[DFT-PBEsol] tetragonal ZrCdIn2 (P4/mmm): intrinsic resistivity at 300 K = 8.9 micro-ohm cm
[DFT-PBEsol] cubic Lu3SnC (Pm-3m): intrinsic resistivity at 300 K = 25.9 micro-ohm cm
[DFT (r2SCAN)] tetragonal LaPd2Si2 (I4/mmm): intrinsic resistivity at 300 K = 17.5 micro-ohm cm
[DFT-PBEsol] hexagonal Pt3InAl2 (P6/mmm): intrinsic resistivity at 300 K = 9.5 micro-ohm cm